Simulation summary

| Compound | Case | Theory | Remark | Result |
|---|---|---|---|---|
| an extra Ni atom in amorphous La2Hf2O7 | charge -1, Fermi level at mid-gap, mean over cells' lowest sites | DD-PBE0 on r2SCAN geometries | not checked against measurements; a learned potential made the glass; charge or spin leaves the guest in some cells | dissolution energy with respect to a free Ni atom -0.21 eV |
| Fe interstitial in carbon-doped oxide (SiCOH) with CH3:Si = 2:3 | charge q = +1, EF − E_VBM = Eg/2, mean of the per-cell minimum-energy sites | HSE06 on r2SCAN geometries | not checked against measurements; the glass is a bond-switching model | dissolution energy with respect to a free Fe atom -1.31 eV |